[DFT-PBEsol] CsRb3K2As2 [#156], +2% uniaxial strain along [0001] (remark: without LO-TO splitting): ω_max(Γ) = 128 cm-1
[HSEsol] CuScAl4O8 [#160]: calculated Eg (direct) = 3.014 eV, isotropic shear modulus μ (Hill approximation) = 95.61 GPa, VRH Young's modulus = 247.8 GPa, C11 = 331.9 GPa, C12 = 125.2 GPa, C13 = 125.7 GPa
[DFT-PBEsol] In3Al3NP5 [#156], +1.5% uniaxial strain along [1-100]: calculated bandgap energy = 0.00 eV
[MACE-MPA-0 (machine-learned potential)] LaIr2Al3 [#191]: V/N = 18.4 Å3/atom
[r²SCAN+rVV10] GeSc2Te4 [R-3m], +1.5% biaxial strain in the (0001) plane (remark: without LO-TO splitting): ω_max(Γ) = 241 cm-1
[revTPSS] PdSn2 [#225], +1.5% uniaxial strain along [001]: calculated bandgap energy = 0.00 eV; vs experimental value: unstrained PdSn2 (phase not stated): band gap = 0 eV (a metal, no gap)
[r²SCAN+D3(BJ)] GaBP2 [#160], +3% biaxial strain in the (0001) plane, other dimensions held: calculated bandgap energy = 1.04 eV
[vdW-DF3-opt1] Ru2ZnAl3 [#65]: density of states N(E) averaged over approximately EF ± 0.2 eV = 0.359 states/eV per atom